{"compound": "moganite (SiO₂)", "system": "ε_biax = +1% in the (010) plane", "method": "MACE-MPA-0 (machine-learned potential)", "strain energy Es [meV atom⁻¹]": 0.924, "average in-plane stress (σxx + σyy)/2 (tensile > 0) [GPa]": 1.222}
{"compound": "w-BN", "space_group": "P63mc", "system": "+2.25% shear strain between [1-100] and [11-20]", "method": "MACE-MPA-0+D3(BJ) (machine-learned potential)", "strain energy Es [meV atom⁻¹]": 3.181, "shear stress τ [GPa]": 7.842}
{"compound": "Fe-Ni compound FeNi₄", "space_group": "Immm", "system": "ε_biax = +3% in the (100) plane", "method": "EAM (force field)", "strain energy Es [meV atom⁻¹]": 24.07, "average in-plane stress (σxx + σyy)/2 (tensile > 0) [GPa]": 11.05}
{"compound": "3R-MoS₂", "space_group": "R3m", "system": "+3% strain along [11-20], no Poisson relaxation", "method": "DFT (LDA)", "strain energy Es [meV atom⁻¹]": 10.36, "uniaxial stress (tension positive) [GPa]": 6.527}
{"compound": "TlSe-type In₀.₅Ga₀.₅Te", "system": "ε_biax = -2% in the (110) plane", "method": "DFT-PBEsol", "strain energy Es [meV atom⁻¹]": 5.197, "average in-plane stress (σxx + σyy)/2 (tensile > 0) [GPa]": -1.520}
{"compound": "InAl5AsSb5", "space_group": "P3m1", "system": "+3% biaxial strain in the (11-20) plane, other dimensions held", "method": "PET-MAD-S 1.6 (machine-learned potential)", "strain energy Es [meV atom⁻¹]": 19.21, "average in-plane stress (σxx + σyy)/2 (tensile > 0) [GPa]": 3.322}
{"compound": "Ag₂O₃ (silver oxide)", "space_group": "Fdd2", "system": "ε_biax = -3% in the (100) plane, all other strains zero", "method": "DFT-r2SCAN", "strain energy Es [meV atom⁻¹]": 17.52, "average in-plane stress (σxx + σyy)/2 (tensile > 0) [GPa]": -8.046}
{"compound": "ordered Sn₀.₅Ge₀.₅", "space_group": "P-6m2", "system": "-0.75% strain applied along the [0001] axis", "method": "PET-OMat-S (machine-learned potential)", "strain energy Es [meV atom⁻¹]": 0.463, "uniaxial stress (tension positive) [GPa]": -0.669}
{"compound": "Cu-Sn compound Cu₄Sn", "space_group": "I4/m", "system": "ε_biax = +0.8% in the (001) plane", "method": "PET-MAD-S 1.6 (machine-learned potential)", "strain energy Es [meV atom⁻¹]": 0.360, "average in-plane stress (σxx + σyy)/2 (tensile > 0) [GPa]": 0.335}
{"compound": "LaNi3Cu2", "space_group": "P6/mmm", "system": "-1.2% biaxial strain in the (0001) plane", "method": "PET-OMat-S (machine-learned potential)", "strain energy Es [meV atom⁻¹]": 2.980, "average in-plane stress (σxx + σyy)/2 (tensile > 0) [GPa]": -2.727}
{"compound": "NaAgF₂ (sodium silver fluoride)", "space_group": "P2₁/m", "system": "-1% strain applied along the [100] axis", "method": "DFT (LDA)", "strain energy Es [meV atom⁻¹]": 0.389, "uniaxial stress (tension positive) [GPa]": -1.005}
{"compound": "Hg₃SSe₂", "space_group": "P3m1", "system": "-1.6% strain applied along the [11-20] axis", "method": "DFT-r2SCAN", "strain energy Es [meV atom⁻¹]": 0.783, "uniaxial stress (tension positive) [GPa]": -0.583}
{"compound": "BiSbSeTe2", "space_group": "P2/m", "system": "+1.5% uniaxial strain along [010]", "method": "r2SCAN+D3(BJ)", "strain energy Es [meV atom⁻¹]": 1.337, "uniaxial stress (tension positive) [GPa]": 0.892}
{"compound": "GaAl2P3", "space_group": "I-4m2", "system": "-1% biaxial strain in the (001) plane", "method": "MS-B86bl", "strain energy Es [meV atom⁻¹]": 1.703, "average in-plane stress (σxx + σyy)/2 (tensile > 0) [GPa]": -1.286}
{"compound": "CdZn3Se4", "space_group": "R3m", "system": "-2.4% biaxial strain in the (11-20) plane", "method": "DFT-PBEsol", "strain energy Es [meV atom⁻¹]": 9.244, "average in-plane stress (σxx + σyy)/2 (tensile > 0) [GPa]": -2.598}
{"compound": "NaYSeTe", "space_group": "I2₁2₁2₁", "system": "ε_biax = +0.8% in the (001) plane", "method": "PET-MAD-S 1.6 (machine-learned potential)", "strain energy Es [meV atom⁻¹]": 0.805, "average in-plane stress (σxx + σyy)/2 (tensile > 0) [GPa]": 0.492}
{"compound": "Ga₃PAs₂", "space_group": "I-4m2", "system": "ε_biax = +2.4% in the (001) plane, all other strains zero", "method": "vdW-DF-cx", "strain energy Es [meV atom⁻¹]": 12.55, "average in-plane stress (σxx + σyy)/2 (tensile > 0) [GPa]": 3.502}
{"compound": "WP2", "space_group": "Cmc21", "system": "+1% biaxial strain in the (001) plane", "method": "PET-OMAD-S (machine-learned potential)", "strain energy Es [meV atom⁻¹]": 3.098, "average in-plane stress (σxx + σyy)/2 (tensile > 0) [GPa]": 3.449}
{"compound": "MgZn₂In₂O₆ (magnesium zinc indium oxide)", "space_group": "R3m", "system": "ε_biax = +2% in the (11-20) plane", "method": "DFT-PBEsol", "strain energy Es [meV atom⁻¹]": 5.614, "average in-plane stress (σxx + σyy)/2 (tensile > 0) [GPa]": 3.571}
{"compound": "YWN₃ (yttrium tungsten nitride)", "space_group": "Pm", "system": "ε_biax = -1.2% in the (001) plane", "method": "DFT-PBEsol", "strain energy Es [meV atom⁻¹]": 3.679, "average in-plane stress (σxx + σyy)/2 (tensile > 0) [GPa]": -3.246}
{"compound": "Sc₂GeTe", "space_group": "P6₃/mmc", "system": "+3.6% strain along [11-20], no Poisson relaxation", "method": "MACE-MPA-0 (machine-learned potential)", "strain energy Es [meV atom⁻¹]": 9.906, "uniaxial stress (tension positive) [GPa]": 3.675}
{"compound": "Mn2CoGa", "space_group": "F-43m", "system": "+3.6% biaxial strain in the (001) plane, other dimensions held", "method": "DFT-HSE06", "remark": "doubtful", "strain energy Es [meV atom⁻¹]": 15.38, "average in-plane stress (σxx + σyy)/2 (tensile > 0) [GPa]": 4.799}
{"compound": "tellurantimony (Sb₂Te₃)", "system": "+0.8% strain applied along the [1-100] axis", "method": "r2SCAN+rVV10", "strain energy Es [meV atom⁻¹]": 0.346, "uniaxial stress (tension positive) [GPa]": 0.447}
{"compound": "LiCuSc2Se4", "space_group": "I-42m", "system": "+5.4% shear strain between [100] and [001]", "method": "PET-OMat-S (machine-learned potential)", "strain energy Es [meV atom⁻¹]": 2.896, "shear stress τ [GPa]": 0.690}